monoclinic HfO2 (space group P21/c), F on O's site next to Mg on Hf's site, charge 0, spin 1/2, on the O site with 3 Hf at a mean 2.08 Å, about C1 symmetry, nucleus: F with 1 Mg at 2.07 Å and 2 Hf at 2.14 to 2.23 Å, part of the defect, 2.72 Å from the atom with the most spin; r2SCAN on HSE06 geometries (remark: this charge is never the stable one; in a test radical the isotropic part was over 25% off the all-electron value); isotropic ¹⁹F hyperfine coupling constant: 3.23 MHz; anisotropic ¹⁹F hyperfine constant b (A∥ = a + 2b): 6.84 MHz
alpha-Al2O3 (space group R-3c), Ca on Al's site next to F on O's site, charge +2, spin 1, about C1 symmetry, nucleus: F with 2 Al at 1.84 to 2.01 Å and 1 Ca at 2.10 Å, part of the defect, 5.7 Å from the atom with the most spin; r2SCAN on HSE06 geometries (remark: in a test radical the isotropic part was over 25% off the all-electron value); isotropic ¹⁹F hyperfine coupling constant: -0.84 MHz; anisotropic ¹⁹F hyperfine constant b (A∥ = a + 2b): 0.55 MHz